First-principles data

MgZn2Se3 (Imm2), (010) surface, 12.2 Å film | DFT (PBE) | calculated energy band gap 2.03 eV
TiMoN$_{2}$ (11-20) (P-6m2), 4.3 Å film | DFT (PBE) | mean density of states in a window of roughly ±0.2 eV centred on E$_{F}$ 0.816 states/eV per atom
TiTaAg3Al3 (Pmm2, orthorhombic), neutral Ta-on-Ag antisite (next to 4 Ag, 6 Al, 2 Ta and 2 Ti), periodic cell with 32 atoms | DFT (PBEsol) | mean density of states in a window of roughly ±0.4 eV centred on E$_{F}$ 0.682 states/eV per atom
Sc2GaN3 (P-3m1), (10-10) surface, 8.1 Å film | DFT (PBEsol) | ionization potential 4.25 eV
MgCd4ZnSe6 (Pm) | BLYP | hole effective mass (harmonic mean over directions) 0.284 m0
Na3As-type Li$_{3}$P (10-10), 14.6 Å film | DFT (PBE) | EA 3.49 eV
W$_{2}$MoS$_{4}$Se$_{2}$, two-dimensional (2D) nanosheet | HSE06@PBE | calculated widest gap in the density of states around E$_{F}$ 2.467 eV | calculated HOMO-LUMO gap 2.467 eV
W2MoSi6 (Immm), (001) surface, 4.8 Å film | PET-OMat-S (machine-learned potential) | surface formation energy 2.56 J/m²
Hf$_{5}$CN$_{4}$ (R-3m) | PET-OMAD-S (machine-learned potential) | E$_{form}$ -1.79 eV per atom
Fe4Ni (C2/m) | DFT (PBE) | calculated energy band gap 0.00 eV
CsAlS$_{2}$ (C2/c) | SCAN | average electron effective mass 0.34 m0
TiAl$_{4}$, film, in (001) orientation,, about 10 Å thick ({310} on the underlying cubic axes), with Pt for the outermost Al | DFT (PBE) | average nearest-neighbour interatomic distance 2.621 Å | separation of the outermost nuclei along the surface normal 8.167 Å | distance from a substituted site to the nearest host atom in the film 2.573 Å